ferroelectric o-phase (Pca21) Hf0.5Zr0.5O2 (001) layer between two grounded Mo (110) contacts, 8 cation planes thick, ordered alloy, bcc Mo strained to fit the film, abrupt single-domain model, polarization counted from cubic fluorite, with 1/2 O removed and 1/2 N added for each outermost cation at its top interface | TASK on r2SCAN+rVV10 geometries (remark: not checked against measurements) | difference in average electron barrier height of the two interfaces (polarization up minus down): 0.01 eV
a shorted capacitor of polar (Pca21) Hf0.5Zr0.5O2 (001) between W(110) electrodes, 8 cation planes thick, ordered alloy, bcc W strained to fit the film, abrupt single-domain model, polarization counted from cubic fluorite, with 1/2 O added for each outermost cation at its top interface | LDA on r2SCAN+rVV10 geometries (remark: not checked against measurements) | difference in average electron barrier height of the two interfaces (polarization up minus down): -0.28 eV | E_up − E_down per unit area: -0.12 J/m2